Simulation summary

compound	symmetry	theory	result
triclinic La<sub>4</sub>FeSi	P-1	r2SCAN	magnetisation 0.12 T; spin polarisation at Fermi level 3 %
Sc6Co5Al	Immm	r2SCAN	magnetisation 0.15 T; spin polarisation at Fermi level 1 %
orthorhombic Sc<sub>6</sub>Co<sub>5</sub>Pd	Cmmm	r2SCAN	magnetisation 0.11 T; spin polarisation at Fermi level 34 %
tetragonal Cr<sub>5</sub>B<sub>2</sub>P	I4/mcm	r2SCAN	magnetisation 0.59 T; spin polarisation at Fermi level 13 %
Rb2U2TiSe6	C2/m	r2SCAN+rVV10	magnetisation 0.20 T; spin polarisation at Fermi level 100 %
Fe2Pt3Au	P4/mmm	r2SCAN	magnetisation 0.98 T; spin polarisation at Fermi level -54 %
tetragonal SrAmVO<sub>4</sub>	I4mm	r2SCAN+U	magnetisation 1.02 T; spin polarisation at Fermi level 100 %
KCr2HfO8	C2/m	r2SCAN+U	magnetisation 0.059 T